| formula | symmetry | case | theory | remark | result |
|---|---|---|---|---|---|
| Cd2Zn3S2Te3 | Cm | Ga substituting for Cd (next to 4 Te), 1 in 6 | PBEsol+D3(BJ) | doubtful | M_tot per cell 0.225 Bohr magnetons; maximum local spin moment 0.033 Bohr magnetons |
| ordered Mg0.2Hg0.8Se(100) surface | I-4m2 | 8.7 Å thick film | AM05 | - | calculated energy band gap 1.1 eV |
| Al5Ni2TaTi2(101) surface | P4/mbm | 3.6 Å thick film | HSE06 | doubtful: the gap is so narrow that the bands may be crossed or inverted | calculated minimum direct energy gap 0.081 eV |
| Cu2GeSe3 | Cmc21 | I substituting for Se (next to 3 Cu and 1 Ge), 1 in 18 | r2SCAN+D3(BJ) | - | calculated energy separation between the highest filled and lowest empty states 0.000 eV |